Computed values

When the reaction Ru(Me-amd)2(CO)2* → Ru(Me-amd)(CO)2* + Me-amd* on Ru(10-15) (Me-amd: N,N'-dimethylacetamidinate) is calculated with optB88-vdW//rev-vdW-DF2 (remark: this method puts whole depositions too far uphill), the reaction energy for separately adsorbed reactants and products is -1.56 eV.